With MACE-MPA-0 (machine-learned potential), we obtain for Zr6Co4GeSi5 (space group Cm) a bulk modulus of 157 GPa.
With PET-MAD-S 1.6 (machine-learned potential), we obtain for In2GaAl3P6 (space group P31m) a bulk modulus of 75 GPa.
With SevenNet-l3i5+D3(BJ) (machine-learned potential), we obtain for MgHfTiO5 (space group C2/m) a bulk modulus of 156 GPa.
Calculations on In4GaAs5 (space group R3m) with PBEsol yield a bulk modulus of 57 GPa.